crystal; symmetry; case; functional; remark; computed VBM–CBM gap [eV]; measured
PdAgO2; Pmna, No. 53; -; HSE06; doubtful: a missing or small moment may come from starting with too little spin, or none; 0.0; -
GaO; I4/mmm, No. 139; -; r2SCAN; -; 2.1; -
NiIn2; Fm-3m, No. 225; +1% biaxial strain in the (001) plane; LDA (VWN); -; 0.0; -
ordered Ag2Si0.5Ge0.5Te3; Cm, No. 8; -; PBEsol; -; 0.0; -
CsIn4Cl5; I4/m, No. 87; -; PBEsol; -; 1.9; -
LaY3Se6; Fdd2, No. 43; -; DSH; -; 2.7; -
RbScZnBrCl5; P1, No. 1; -; r2SCAN; -; 3.9; -
TiO2; Pmn2_1, No. 31; on the lattice of HfO2; r2SCAN; -; 2.2; unstrained TiO2 (phase not stated): band gap 3.2 eV (pure)